Simulation summary

| formula | functional | remark | result |
|---|---|---|---|
| TaRh3 on diamond(001) | r²SCAN with HSE06 band edges | this method failed its lab check | Ec − EF at the interface 4.23 eV; EF − Ev at the interface 1.07 eV |
| In(101) on baddeleyite-type HfO2(001) | r²SCAN+rVV10 with HSE06 band edges | - | Ec − EF at the interface 1.38 eV |